First-principles data

A Ga atom (neighbours O at 1.87, 1.88 and 1.93 Å; nearest metal Zn at 2.83 Å; 1.86 Å from the defect) with the most spin in its sphere at an O vacancy (charge +1; the missing O was bonded to 2 Ga and 1 Zn; nearest metals Ga at 1.9 Å, Zn at 2.2 Å, Ga at 2.7 Å, Ga at 3.1 Å and Ga at 3.3 Å) in a-GaZnO (Ga:Zn = 2:1) was studied in HSE06 on r2SCAN geometries (remark: a learned potential made the glass; this form is never the stable one in HSE06), where its s-orbital spin population in the atom's PAW sphere equals 0.154 electrons, its p component of the local spin magnetization in the PAW sphere equals 0.110 electrons and its d-orbital spin population in the atom's PAW sphere equals 0.006 electrons.